Calculated properties

β-Si$_{3}$N$_{4}$ [P6$_{3}$/m], interstitial H paired with interstitial H, charge -1, spin 1/2, about Cs symmetry, nucleus: N with 3 Si at 1.70 to 1.74 Å, 1.74 Å from the atom with the most spin; DFT-HSE06 (remark: this charge is never the stable one); nitrogen-14 hyperfine interaction tensor eigenvalue closest to zero: 60.6 MHz; nitrogen-14 hyperfine interaction tensor eigenvalue with the middle absolute value: 61.0 MHz; largest-magnitude principal value of the ¹⁴N hyperfine tensor: 70.0 MHz; core spin-polarisation contribution to the ¹⁴N Fermi contact term: -1.64 MHz
wurtzite AlN [P6$_{3}$mc], missing N atom, charge +2, spin 1/2, about C3v symmetry, nucleus: N with 4 Al at 1.83 to 1.92 Å, 1.83 Å from the atom with the most spin, mean of 6 alike; DFT-HSE06; nitrogen-14 hyperfine interaction tensor eigenvalue closest to zero: 2.46 MHz; nitrogen-14 hyperfine interaction tensor eigenvalue with the middle absolute value: 2.48 MHz; largest-magnitude principal value of the ¹⁴N hyperfine tensor: 5.46 MHz; core spin-polarisation contribution to the ¹⁴N Fermi contact term: -0.84 MHz